Calculated properties

When Cl8 K2 Tl1 U1 in P2/m is calculated with r2SCAN+U, the volume is 36.0 Å³/atom.
When Ga3 Ir4 Mg1 Y2 in P4̄m2 is calculated with DFT (r2SCAN), the volume is 18.2 Å³/atom.